Computed values

According to DFT (r2SCAN), As on Ge's site next to As on Ge's site in diamond-cubic Ge (Fd-3m) (at the measured lattice, charge 0, atom: Ge with 3 Ge at 2.44 to 2.46 Å and 1 As at 2.47 Å, 2.5 Å from the defect) has a Ge Bader charge q (ground state) of 0.10 e and a change in Ge Bader charge relative to the perfect crystal of 0.10 e.
According to CCSD(T)//ωB97X-D3(BJ), the gas-phase dissociative ionization e⁻ + AlMe(nBu) → Al(nBu) + CH3⁺ + 2 e⁻ (remark: not checked against measurements) has a 0 K thermochemical limit for the reaction of 11.68 eV.
At the PBE0-D3(BJ) level, gaseous Cu(dmap)2 (dmap: 1-dimethylamino-2-propoxo) shows a permanent electric dipole moment of 0.18 D, a HOMO eigenvalue of -5.54 eV, a calculated HOMO–LUMO gap of 4.61 eV, a zero-point vibrational energy of 907.8 kJ/mol, an entropy at 298 K and standard pressure of 567 J/(mol K) and a harmonic ν̃ of the most intense IR band of 3009 cm-1.
According to rev-vdW-DF2, CH3 on Al/Ni-terminated NiAl(110) with 7.5 preadsorbed Cl atoms/nm² (in-plane cell area 0.94 nm²) has a shortest C–Ni bond length between adsorbate and surface of 2.08 angstrom and a C–H bond length in the adsorbate of 1.10 angstrom.
According to transition-state theory on ωB97M-V//r2SCAN+rVV10, the reaction N-H* + Hf(NMe2)4 → N-Hf(NMe2)3* + HNMe2 (Hf(NMe2)4 = tetrakis(dimethylamido)hafnium) on amorphous Si3N4 with 4.3 F and 4.3 NH per nm² (1.16 nm² cell, gas at 10 Pa) (remark: r2SCAN+rVV10 missed its lab check on sticking probabilities; crowded by its periodic images; its edge-sharing tetrahedra may be unusually reactive; one patch of a glass that a learned potential made; the slab has a lower form; with estimated vibrations) has a log₁₀ of the net reaction rate per surface site (s⁻¹) at 150 °C, side reactions ignored of 3.6, a log₁₀ of the net reaction rate per surface site (s⁻¹) at 250 °C, side reactions ignored of 1.8, a log₁₀ of the net reaction rate per surface site (s⁻¹) at 350 °C, side reactions ignored of 0.6 and a log₁₀ of the net reaction rate per surface site (s⁻¹) at 450 °C, side reactions ignored of -0.3.
At the DD-PBE0 on HSE06 geometries level, Si on N's site in wurtzite GaN (P63mc) (charge 0, spin 1/2, about C1 symmetry, nucleus: Ga with 3 N at 1.95 Å and 1 Si at 2.22 Å, 2.22 Å from the atom with the most spin) shows a ⁶⁹Ga quadrupole coupling constant of -16.9 MHz and a net unpaired spin inside the atomic Voronoi polyhedron of 0.001 electrons.
At the PBEsol ΔSCF on HSE06 geometries level, an O atom (bonded to 1 Si at 1.61 Å and 2 Hf at 2.25 to 2.31 Å; 4.6 Å from the defect's centre; 0.2 Å into the monoclinic HfO2 from the interface) at an O vacancy with 2 La in place of 2 Hf beside it (charge -1; spin moment 1 μB; 0.9 Å into the monoclinic HfO2 from the interface) in a stack of interface model of monoclinic HfO2(001) on a-SiO2 (remark: atoms' shifts narrowly missed their lab check; one small model of the interface; the mean of any spin-split line; includes a wider rearrangement of the stack) shows an O 1s core-level shift (CLS) referenced to the mean binding energy within the m-HfO2 in the absence of the defect of 0.30 eV.
According to PBE0-D3(BJ)//ωB97X-D3(BJ), the gas-phase dissociation BMe2(OAc) → BMe(OAc) + CH3 (remark: not checked against measurements) has a 0 K bond dissociation energy of 3.38 eV.
At the r2SCAN+rVV10 level, the reaction O-H* + HfCl4 → O-HfCl3* + HCl at a full inhibitor layer of butylphosphonic acid (bound by BuPO3H2 + OH* → PC4H10O3* + H2O; 3.3 per nm²) on amorphous HfO2 with 6.7×10¹⁴ OH/cm² (A = 1.19 nm² per cell) (remark: one patch of a glass that a learned potential made) shows a transition-state H–Cl distance (reacting atoms) of 1.31 angstrom, a transition-state Hf–O distance (reacting atoms) of 2.05 angstrom, a transition-state O–H distance (reacting atoms) of 1.87 angstrom and a transition-state Hf–Cl distance (reacting atoms) of 2.81 angstrom.
At the r2SCAN with HSE06 band edges level, an Al atom occupying a B lattice site in cubic boron nitride (BN) (F-43m, cubic) (chemical potentials referenced to the elemental phases) (remark: not checked against measurements) shows a defect formation energy at mid-gap of 2.34 eV and a stable charge state q at midgap EF of 0.00 e.
At the B2GP-PLYP-D3(BJ)//ωB97X-D3(BJ) level, the gas-phase dissociative electron attachment e⁻ + TaCl4(NEt2) → TaCl3(NEt2) + Cl⁻ (remark: not checked against measurements) shows a 0 K thermochemical limit for the reaction of 0.39 eV.
At the DFT (r2SCAN) level, monoclinic (P21/c) ZrO2 with Sc on 6.25% of the cation sites and F on 3.12% of the anion sites (stress-free, one quasi-random Zr30Sc2O62F2 cell) shows an εr^S (static, mean) of 19.6, a lowest principal static κ at fixed strain of 16.4, an intermediate principal value of the clamped static dielectric tensor of 20.5 and a largest principal static relative permittivity ε^S of 21.7.
At the r2SCAN-D4//ωB97X-D3(BJ) level, the ionizing collision of an electron with a free TaOCl3 molecule producing TaCl3 + O⁺ + 2e (remark: not checked against measurements; a ground state's spin is unsure) shows a 0 K thermochemical limit for the reaction of 21.95 eV.
According to PBE0-D3(BJ)//ωB97X-D3(BJ), the gas-phase dissociation MeCH=NH → CH3CHN + H (parent molecule: ethanimine) (remark: not checked against measurements) has a 0 K bond dissociation energy of 3.67 eV.
At the rev-vdW-DF2//r2SCAN+rVV10 level, the reaction Si-H* + aniline → Si-NHPh* + H2 on Si(100)-(2×1) with two H per dimer, one on each dimer atom (A = 1.18 nm² per cell) (remark: r2SCAN+rVV10 missed its lab check on barriers; a lower path may exist) shows a barrier height measured from the adsorbed state of 1.65 eV and a transition-state level, with the zero of energy at the separated reactants of 1.27 eV.
According to r2SCAN-D4//PBE0-D3(BJ), the gas-phase reaction GaH2(NEt2) → GaH2(NHEt) + C2H4 (remark: not checked against measurements) has a reaction enthalpy ΔHr at T = 298 K of 77.5 kJ/mol.
At the binary-encounter-Bethe (BEB) theory on Hartree-Fock orbitals with an ωB97M-V threshold level, gaseous MoCp2Me (name: bis(cyclopentadienyl)(methyl)molybdenum) (remark: not checked against measurements; Hartree-Fock's electronic state may differ from DFT's) shows a total cross section for ionization by electron impact at 50 eV of 29.1 Å², a total cross section for ionization by electron impact at 70 eV of 30.5 Å², a total cross section for ionization by electron impact at 100 eV of 29.5 Å², a total cross section for ionization by electron impact at 200 eV of 23.3 Å², a total cross section for ionization by electron impact at 500 eV of 13.6 Å² and a total cross section for ionization by electron impact at 1000 eV of 8.24 Å².
At the a mean-field microkinetic model on optB88-vdW//rev-vdW-DF2 (worse than guessing on published processes) level, Mo thermal ALD process MoOF4/CH3CH2I/H2 on Mo(110) (doses: 10 Pa for 2 s then 100 Pa for 10 s then 100 Pa for 10 s, with 5 s purges) (remark: this model missed its lab check; saturation is unsure, as dense layers rebuild the surface; self-limited growth) shows a net Mo growth per cycle at 300 °C of 0.48 atoms/nm² and a net Mo growth per cycle at 400 °C of 1.2 atoms/nm².
According to DFT (LDA), Te-substituted ZrO2 (monoclinic, P21/c) with a Te cation fraction of 3.12% (σ = 0, single SQS configuration, Zr31TeO64) (remark: not checked against measurements) has a smallest of the three pseudocubic lattice parameters of 5.097 angstrom, a second-longest pseudocubic lattice parameter of 5.182 angstrom and a long-axis lattice parameter of the pseudocubic cell of 5.258 angstrom.
At the PBEsol + Boltzmann transport with a constant mean free path level, SrRh2As2 (I4/mmm) (r2SCAN structure) (remark: the same calculation in r2SCAN missed its lab check; the mean Hall coefficient's sign depends on the scattering that is assumed) shows a 295 K ordinary Hall coeff. (low field, B along a, − for electrons, + for holes) of 0.279 ×10⁻¹⁰ m³/C, a low-field ordinary RH (295 K, H ∥ c) of -1.62 ×10⁻¹⁰ m³/C and a direction-averaged initial slope dρ_H/dB of the ordinary Hall resistivity at 295 K (negative if electron-like) of -0.354 ×10⁻¹⁰ m³/C.
At the PBEsol on r2SCAN+rVV10 geometries level, La in place of Hf paired with a vacancy of O at the 180° domain wall on (010) in polar orthorhombic (Pca21) Hf0.5Zr0.5O2 (with the tetragonal pattern kept and the polar layers in register, cations ordered in planes that alternate along c, charge +1, defect at (0, 0, 0) and (0.25, -0.25, -0.25) of the non-polar parent's cell, 3-fold O site, one defect per 53 Å² of wall, wall moving with oxygen staying in its cation tetrahedron) (remark: not checked against measurements) shows an energy barrier for moving the defect-free domain wall over the same wall area of 0.127 eV.
At the r2SCAN on r2SCAN+rVV10 geometries level, reacted bis(N,N'-diisopropylacetamidinato)magnesium (turned into C16H36MgN4 (with H2 from the slab, on O)) on OH-terminated α-cristobalite SiO2(101) bearing 4.9 single Si–OH groups per square nanometer (adsorbed at a surface density of 0.61 × 10¹⁴ per cm²) (remark: other products may be lower) shows a ΔE_vac relative to the adsorbate-free surface of -1.57 eV.
At the HSE06 on r2SCAN geometries level, an O atom (bonded to 3 Ga at 1.84 to 1.98 Å) in non-crystalline Ga2O3 (defect-free, melt-quenched sample 2) (remark: such values missed their lab check; a learned potential made the glass) shows an electric quadrupole coupling constant C_Q of the O-17 nucleus of 5.22 MHz.
At the PBEsol on r2SCAN geometries level, a single added Cu atom in borophosphosilicate glass of composition B:P:Si = 3:2:14 (charge state +1, averaged over cells) (remark: not checked against measurements; the glass is a bond-switching model; a lower path may be missing) shows a barrier for 10 Å migration out of its deepest site of 1.66 eV.
According to BEEF-vdW on rev-vdW-DF2 geometries, an ordered monolayer of the thiol C2H6S (R-SH → RS* + ½ H2, R = ethyl) on (111) face of bare nickel (remark: not checked against measurements; a small difference, which magnifies errors) has a grafting energy per additional molecule between grafting densities of 3.85 and 4.81 nm⁻² (negative = favourable) of -1.1 eV and a grafting energy per additional molecule between grafting densities of 4.81 and 5.50 nm⁻² (negative = favourable) of -1.7 eV.
According to r2SCAN+SOC + Boltzmann transport with a constant relaxation time, orthorhombic Hf5Pd9P7 (Amm2, orthorhombic) (after r2SCAN structural relaxation, unit cell with a < c < b) (remark: the same calculation in r2SCAN missed its lab check on Hall coefficients for a constant mean free path; so anisotropic that a polycrystal's value can lie far from the mean) has a 295 K ordinary Hall coeff. (low field, B along a, − for electrons, + for holes) of -17.1 ×10⁻¹⁰ m³/C, an ordinary RH at 295 K (H ∥ b, low-field limit, negative if electron-like) of -1.88 ×10⁻¹⁰ m³/C, a low-field ordinary RH (295 K, H ∥ c) of 25.6 ×10⁻¹⁰ m³/C and a direction-averaged initial slope dρ_H/dB of the ordinary Hall resistivity at 295 K (negative if electron-like) of 2.22 ×10⁻¹⁰ m³/C.
At the rev-vdW-DF2 level, scission of surface-bound CH2C(C)CCHCHC into surface-bound CCHCHC and CH2CC on Ru(0001) shows a r‡(C–C), breaking bond of 1.93 angstrom, a magnitude of the imaginary vibrational wavenumber at the saddle point, slab kept rigid of 341 cm-1, a net adsorbate charge at the transition state from Bader analysis of -1.42 e and a change in forward activation energy on including zero-point energy of -0.07 eV.
At the DD-RSH-CAM level, a Fe atom occupying a Ti lattice site in tausonite (strontium titanate) (remark: this charge state isn't settled) shows a minimum Fe–O interatomic distance in charge state -2 of 2.05 angstrom and a displacement of Fe from the lattice site in charge state -2 of 0.00 angstrom.
According to r2SCAN-D4//ωB97X-D3(BJ), the gas-phase ion-pair formation e⁻ + P(NMe2) → P⁻ + NMe2⁺ + e⁻ (remark: not checked against measurements; a ground state's spin is unsure; the ion is taken intact, though it has a lower isomer) has a 0 K thermochemical limit for the reaction of 10.51 eV.
According to r2SCAN-D4/SMD//B3LYP-D4, the aqueous cleavage of the Si-Sb bond of SiH2(OH)-SbH2 (a cluster model of antimony-doped silicon) by HF2⁻ (associative attack at 1 molar etchant, with 3 more water molecules included explicitly) (remark: this method missed its lab check; the vibrations don't confirm a saddle) has a G_rel of the 1st TS (forming Si–F bond, 25 °C, zero at separated reactants) of 46.3 kJ/mol.
At the DFT (r2SCAN) level, the F_O defect in a-In-Ga-Zn-O with a cation ratio of In:Ga:Zn = 1:1:2 (on the oxygen site formerly bound to indium at 2.04 and 2.17 Å and to zinc at 2.07 and 2.10 Å) (remark: a learned potential made the glass; not checked against measurements; one site in one model; in a larger cell the conduction band may take its electrons) shows a (-/+) level's depth below the conduction band minimum of -0.38 eV.
According to DFT (r2SCAN), a Zn atom (bonded to 4 O; to 5 O without the defect; 3.30 Å from the defect) at an O vacancy (charge +2; the missing O was bonded to 3 In and 1 Ga; nearest metals In at 2.0 Å, In at 2.4 Å, In at 2.7 Å, Ga at 2.9 Å and In at 3.2 Å) in non-crystalline In–Ga–Zn oxide with [In]:[Ga]:[Zn] = 4:2:3 (remark: such values missed their lab check; a learned potential made the glass) has a ⁶⁷Zn NMR quadrupolar coupling parameter C_Q of 21.1 MHz and a ηQ of 0.21.